- In2Al2N3P (space group Pm, No. 6), As atom occupying a N lattice site (AsN) (site 1 of 3), on 1 of 12 sublattice sites: BEEF-vdW density of states within about 0.4 eV of the Fermi level 0.042 states/eV per atom
- YRhPO (space group P4/nmm, No. 129), (101)-oriented surface, 10.5 Å thick: hybrid DFT (HSE06) work function 4.47 eV